First-principles data

formula; space group; case; functional; overall reaction energy per atom removed [eV]
ZrF₄ (bulk); C2/c; etch reaction ZrF4(s) + 3 HNMe2(g) → ZrF(NMe2)3(g) + 3 HF(g); r2SCAN+rVV10; 6.14